Simulation summary

| Compound | Symmetry | System | Functional | Calculated band-gap energy [eV] |
|---|---|---|---|---|
| LiNbPt₂ | P4/mmm, tetragonal | +2% biaxial strain parallel to (001), zero out-of-plane strain | HSE06 | 0.00 |
| K2PdF3Cl | Amm2 | - | DD-r²SCANH | 5.72 |